Task: estimate the DFT-r2SCAN result for the (001) surface of Cr (Im-3m) (8.5 Å film) (remark: doubtful).
Answer: DOS near E_F (about ±0.2 eV) 1.231 states/eV per atom

Q: What does DFT-PBEsol give for tetragonal TiCo2Al2 (I4mm, tetragonal)?
A: The DOS near E_F (about ±0.2 eV) is 0.723 states/eV per atom.

Q: What does DFT-PBEsol give for the (111) surface of L12 La3In (Pm-3m) (8.8 Å film)?
A: The DOS near E_F (about ±0.2 eV) is 1.321 states/eV per atom.

Task: estimate the DFT-PBEsol result for the (110) surface of PtNiCu2 (Pmm2) (4.2 Å film).
Answer: DOS near E_F (about ±0.2 eV) 1.415 states/eV per atom

Q: What does r2SCAN+D3(BJ)-ATM give for orthorhombic Al2Cu (Cmcm, orthorhombic)?
A: The DOS near E_F (about ±0.2 eV) is 0.341 states/eV per atom.

Q: What does DFT-PBE give for a (100) film of AuAl (about 13 Å thick, with Pb for the outermost Al) (remark: doubtful)?
A: The DOS near E_F (about ±0.2 eV) is 0.358 states/eV per atom.

Q: What does PBE+D3(BJ) give for an ultrathin sheet of monoclinic SnSiS2Te2 (Pm, monoclinic) (1 layer thick)?
A: The DOS near E_F (about ±0.2 eV) is 0.346 states/eV per atom.

Q: What does DFT-PBEsol give for the (1 1 0) face of orthorhombic WMoSi4 (Cmme, orthorhombic) (slab thickness = 7.8 Å)?
A: The DOS near E_F (about ±0.2 eV) is 0.440 states/eV per atom.

Task: estimate the WC result for the (1 1 1) face of L12 Mg3Sn (slab thickness = 12.8 Å) (remark: doubtful).
Answer: DOS near E_F (about ±0.2 eV) 0.359 states/eV per atom

Q: What does WC give for ZrN (P63/mmc)?
A: The DOS near E_F (about ±0.2 eV) is 0.302 states/eV per atom.

Q: What does DFT-PBE give for the (110) surface of TiSiGe (F222) (4.2 Å film) (remark: doubtful)?
A: The DOS near E_F (about ±0.2 eV) is 0.409 states/eV per atom.

Task: estimate the PBE+D2 result for monoclinic InAl6 (C2/m, monoclinic).
Answer: DOS near E_F (about ±0.2 eV) 0.396 states/eV per atom

Task: estimate the DFT-PBE result for the (1 0 1) face of tetragonal MnSi2 (I4/mcm, tetragonal) (slab thickness = 7.2 Å) (remark: doubtful).
Answer: DOS near E_F (about ±0.2 eV) 0.749 states/eV per atom

Task: estimate the DFT (LDA) result for a (110)-oriented slab of ScSe (about 12 Å thick, with sulfur in place of the outermost selenium).
Answer: DOS near E_F (about ±0.2 eV) 0.598 states/eV per atom

Task: estimate the DFT-PBEsol result for the (0 1 0) face of monoclinic HfZrIn2 (P21/m, monoclinic) (slab thickness = 10.2 Å).
Answer: DOS near E_F (about ±0.2 eV) 0.778 states/eV per atom

Task: estimate the DFT-PBE result for the (11-20) face of rhombohedral NiPd (R-3m, rhombohedral) (slab thickness = 5.4 Å).
Answer: DOS near E_F (about ±0.2 eV) 1.746 states/eV per atom, spin polarisation of the electronic states near the Fermi level -83.87 % and maximum local spin moment 0.937 μ_B

Q: What does DFT-r2SCAN give for a (11-20)-oriented slab of AlCu (about 8 Å thick, with tin in place of the outermost aluminum) (remark: doubtful)?
A: The DOS near E_F (about ±0.2 eV) is 0.322 states/eV per atom.

Task: estimate the DFT-PBEsol result for a (111)-oriented slab of PtNi3 (about 8 Å thick, with manganese in place of the outermost platinum).
Answer: DOS near E_F (about ±0.2 eV) 1.330 states/eV per atom, spin polarisation of the electronic states near the Fermi level -71.25 % and maximum local spin moment 3.797 μ_B

Task: estimate the DFT-PBEsol result for the (10-11) surface of CdAl4 (R-3m) (5.0 Å film).
Answer: DOS near E_F (about ±0.2 eV) 0.281 states/eV per atom

Q: What does r2SCAN+rVV10 give for the (10-10) face of hcp Ni (P63/mmc, hexagonal) (slab thickness = 6.4 Å)?
A: The DOS near E_F (about ±0.2 eV) is 1.446 states/eV per atom, the spin polarisation of the electronic states near the Fermi level is -82.43 % and the maximum local spin moment is 0.831 μ_B.

Q: What does DFT (LDA) give for Zr2AlN MAX phase?
A: The DOS near E_F (about ±0.2 eV) is 0.371 states/eV per atom.

Task: estimate the DFT-r2SCAN result for the (100) surface of Ru3Co4 (C2/m) (4.1 Å film).
Answer: DOS near E_F (about ±0.2 eV) 2.084 states/eV per atom

Q: What does DFT-PBE give for a (10-10) film of NiCdSn2 (about 7 Å thick (on the ordered crystal's own axes), with Ge for the outermost Sn)?
A: The DOS near E_F (about ±0.2 eV) is 0.492 states/eV per atom.

Task: estimate the DFT-PBE result for a (111)-oriented slab of Cu (roughly 10 angstroms thick).
Answer: DOS near E_F (about ±0.2 eV) 0.319 states/eV per atom

Task: estimate the DFT-PBE result for HfTi3N4 (C2/m).
Answer: DOS near E_F (about ±0.2 eV) 0.404 states/eV per atom

Task: estimate the DFT-PBEsol result for the (1 1 1) face of Cu3Au-type MnNi3 (slab thickness = 8.1 Å).
Answer: DOS near E_F (about ±0.2 eV) 1.174 states/eV per atom, spin polarisation of the electronic states near the Fermi level -17.39 % and maximum local spin moment 3.418 μ_B

Q: What does RPBE give for the (11-20) face of rhombohedral Al2PAs (R-3m, rhombohedral) (slab thickness = 9.1 Å)?
A: The DOS near E_F (about ±0.2 eV) is 0.343 states/eV per atom.

Task: estimate the LDA+SOC result for a sheet of HfSnTe3S (Pm) (1 layer) (remark: doubtful).
Answer: DOS near E_F (about ±0.2 eV) 0.274 states/eV per atom

Q: What does PW91 give for a sheet of ZrSnSe4 (P2/m) (1 layer)?
A: The DOS near E_F (about ±0.2 eV) is 0.218 states/eV per atom.

Task: estimate the DFT-r2SCAN result for a (110)-oriented slab of GaBi (about 11 Å thick, with phosphorus in place of the outermost bismuth) (remark: doubtful).
Answer: DOS near E_F (about ±0.2 eV) 0.079 states/eV per atom

Q: What does DFT-PBE give for rock-salt HfC (Fm-3m, cubic)?
A: The DOS near E_F (about ±0.2 eV) is 0.142 states/eV per atom.

Task: estimate the DFT-PBE result for the (010) surface of WIrO4 (Cmmm) (10.1 Å film).
Answer: DOS near E_F (about ±0.2 eV) 0.439 states/eV per atom